Compound & System & Functional & Remark & Result \\
\hline
an O vacancy with 2 N in place of 2 O beside it near the interface of amorphous HfO2 on amorphous InGaZn4O7 & 0.2 Å into the amorphous HfO2 from interface 1 & HISS & one site in one model; a metastable level in HSE06; the glass itself may hold the carrier; the defect moves or rebonds away from this site; the same calculation in HSE06 missed its lab check & (+4/+3) charge transition level above the VBM of amorphous InGaZn4O7 3.04 eV; (+3/+2) charge transition level above the VBM of amorphous InGaZn4O7 3.26 eV; (+2/+1) charge transition level above the VBM of amorphous InGaZn4O7 2.56 eV \\
Sn on Zn's site with added H near the interface of amorphous Al2O3 on amorphous InGaZn4O7 & 0.3 Å into the amorphous InGaZn4O7 from interface 1 & TASK & one site in one model; a metastable level in HSE06; the glass itself may hold the carrier; the same calculation in HSE06 missed its lab check & (+2/+1) charge transition level above the VBM of amorphous InGaZn4O7 0.75 eV \\